First-principles data

Crystal; Case; Method; Remark; IR intensity per cell with the field normal to the surface [km/mol]
OH-terminated α-cristobalite SiO2(101) with 4.9 single Si-OH groups per nm²; "band of the torsion of OH bonded to Ge (mixed with the torsion of OH bonded to Si; the lower in wavenumber of 2 such; one mode per cell) at the reacting site after the step Ge-O-H* + Hf(NMe2)4 → Ge-O-Hf(NMe2)3* + HNMe2 (earlier: GeCl4 binds at O-H and loses Cl as HCl, then H2O replaces the grafted group's Cl with OH, releasing HCl (three times)), 1.6 nm² supercell"; rev-vdW-DF2; "not checked against measurements; the product may have lower forms; less sure, as it couples to atoms that were held"; 11